Calculated properties

Compound & Space group & System & Method & Remark & Result \\
\hline
MgS$_{2}$Sn & - & 2D form, +2% uniaxial strain along the shortest lattice vector & r²SCAN & doubtful & hole effective mass (harmonic mean over directions) 1.499 mₑ \\
SiPCl & P1 & +1.6% uniaxial strain along [001], other dimensions held & PBE+D3(BJ) & doubtful: it relaxed to a cell whose proportions differ from the given one's by over 8% & hole effective mass (harmonic mean over directions) 0.361 mₑ; elastic strain energy 1.833 meV per atom; σ$_{uniaxial}$ (tensile > 0) 1.497 GPa \\
Tl3AsSe3 & R3m & - & rSCAN & - & hole effective mass (harmonic mean over directions) 0.440 mₑ \\
P2Se5 & Fdd2 & +1.2% biaxial strain in the (100) plane & GGA-PBEsol & - & hole effective mass (harmonic mean over directions) 0.819 mₑ; elastic strain energy 0.044 meV per atom; mean biaxial stress (tension positive) 0.212 GPa \\